formula, case, method, remark, ¹⁷O quadrupole coupling constant (C_Q) [MHz]
amorphous InGaZnO₄ quenched at 270 K/ps, "O atom (bonded to 2 In and 2 Zn; 3.20 Å from the defect) at an O vacancy (charge +2; the missing O was bonded to 1 In and 2 Ga; nearest metals Ga at 2.1 Å, In at 2.2 Å, Ga at 2.4 Å, Zn at 3.0 Å and Ga at 3.0 Å)", HSE06 on r²SCAN geometries, such values missed their lab check; a learned potential made the glass; includes a lasting rearrangement of the glass, 1.59